1. hydroxyl-covered monoclinic HfO<sub>2</sub>(-111) with OH densities of 2.3 nm⁻² (terminal) and 2.3 nm⁻² (bridging), surface Hf atom (bonded to 6 O, and to N of the adsorbate; 1.5 Å below the adsorbate-free surface's top heavy atom) beside intact adsorbed trimethyl(pyrrolidino)silane, 0.76 nm⁻² coverage: HSE06 ΔSCF on r2SCAN+rVV10 geometries (remark: its lab check passed, but had no case like this; less sure for a transition metal in a compound) Hf 4f7/2 binding energy shift relative to the substrate peak 0.24 eV